DFT results

Ge4SnSiN8 in I-4 was studied in PBE, where its volume equals 12.0 Å3/atom. ordered Bi₂Te₀.₅Se₂.₅ in R3m was studied in PBE+D3(BJ), where its volume equals 29.0 Å3/atom.